{"compound": "Ba3Bi4Zn2", "space_group": "No. 12", "method": "r2SCAN+rVV10", "plasma frequency [eV]": 2.17, "rms Fermi velocity [×10⁵ m/s]": 3.61, "resistivity times mean free path [×10⁻¹⁶ Ω m²]": 43.1, "lowest plasma frequency [eV]": 1.31, "highest plasma frequency [eV]": 2.69, "resistivity times mean free path along best axis [×10⁻¹⁶ Ω m²]": 31.5}
{"compound": "MgNiPdGa", "space_group": "F-43m", "method": "r2SCAN", "plasma frequency [eV]": 7.06, "rms Fermi velocity [×10⁵ m/s]": 7.46, "resistivity times mean free path [×10⁻¹⁶ Ω m²]": 7.59}
{"compound": "In2Pt9Sb", "space_group": "No. 123", "method": "r2SCAN", "plasma frequency [eV]": 2.53, "rms Fermi velocity [×10⁵ m/s]": 2.90, "resistivity times mean free path [×10⁻¹⁶ Ω m²]": 23.7, "lowest plasma frequency [eV]": 2.50, "highest plasma frequency [eV]": 2.55, "resistivity times mean free path along best axis [×10⁻¹⁶ Ω m²]": 23.2}
{"compound": "Au4Cu3Ga2", "space_group": "No. 12", "method": "r2SCAN", "plasma frequency [eV]": 7.63, "rms Fermi velocity [×10⁵ m/s]": 10.7, "resistivity times mean free path [×10⁻¹⁶ Ω m²]": 9.28, "lowest plasma frequency [eV]": 6.91, "highest plasma frequency [eV]": 8.33, "resistivity times mean free path along best axis [×10⁻¹⁶ Ω m²]": 7.93}
{"compound": "Ag2Au4Zn3", "space_group": "No. 12", "method": "r2SCAN", "plasma frequency [eV]": 7.33, "rms Fermi velocity [×10⁵ m/s]": 11.9, "resistivity times mean free path [×10⁻¹⁶ Ω m²]": 11.4, "lowest plasma frequency [eV]": 6.97, "highest plasma frequency [eV]": 7.62, "resistivity times mean free path along best axis [×10⁻¹⁶ Ω m²]": 10.7}
{"compound": "Nb2SbZr", "space_group": "No. 63", "method": "r2SCAN", "plasma frequency [eV]": 3.34, "rms Fermi velocity [×10⁵ m/s]": 3.96, "resistivity times mean free path [×10⁻¹⁶ Ω m²]": 19.3, "lowest plasma frequency [eV]": 2.35, "highest plasma frequency [eV]": 4.00, "resistivity times mean free path along best axis [×10⁻¹⁶ Ω m²]": 13.3}
{"compound": "Bi2O6ScSr", "space_group": "No. 146", "method": "r2SCAN", "plasma frequency [eV]": 0.49, "rms Fermi velocity [×10⁵ m/s]": 1.64, "resistivity times mean free path [×10⁻¹⁶ Ω m²]": 374, "lowest plasma frequency [eV]": 0.45, "highest plasma frequency [eV]": 0.55, "resistivity times mean free path along best axis [×10⁻¹⁶ Ω m²]": 318}
{"compound": "Ge2LuNi2", "space_group": "No. 139", "method": "r2SCAN", "plasma frequency [eV]": 5.06, "rms Fermi velocity [×10⁵ m/s]": 5.05, "resistivity times mean free path [×10⁻¹⁶ Ω m²]": 10.7, "lowest plasma frequency [eV]": 4.53, "highest plasma frequency [eV]": 5.99, "resistivity times mean free path along best axis [×10⁻¹⁶ Ω m²]": 8.56}
{"compound": "LaW2Ge2C", "space_group": "P4/mmm", "method": "r2SCAN", "plasma frequency [eV]": 3.82, "rms Fermi velocity [×10⁵ m/s]": 5.10, "resistivity times mean free path [×10⁻¹⁶ Ω m²]": 18.1, "lowest plasma frequency [eV]": 3.00, "highest plasma frequency [eV]": 4.17, "resistivity times mean free path along best axis [×10⁻¹⁶ Ω m²]": 15.7}
{"compound": "HfNPtTi2", "space_group": "No. 123", "method": "r2SCAN", "plasma frequency [eV]": 3.41, "rms Fermi velocity [×10⁵ m/s]": 3.67, "resistivity times mean free path [×10⁻¹⁶ Ω m²]": 17.8, "lowest plasma frequency [eV]": 3.27, "highest plasma frequency [eV]": 3.48, "resistivity times mean free path along best axis [×10⁻¹⁶ Ω m²]": 16.8}
{"compound": "Co16Si7Ti6", "space_group": "No. 225", "method": "r2SCAN", "plasma frequency [eV]": 1.79, "rms Fermi velocity [×10⁵ m/s]": 1.69, "resistivity times mean free path [×10⁻¹⁶ Ω m²]": 27.7}
{"compound": "IrSb2", "space_group": "No. 58", "method": "r2SCAN", "plasma frequency [eV]": 3.62, "rms Fermi velocity [×10⁵ m/s]": 6.11, "resistivity times mean free path [×10⁻¹⁶ Ω m²]": 23.6, "lowest plasma frequency [eV]": 2.93, "highest plasma frequency [eV]": 4.56, "resistivity times mean free path along best axis [×10⁻¹⁶ Ω m²]": 15.7}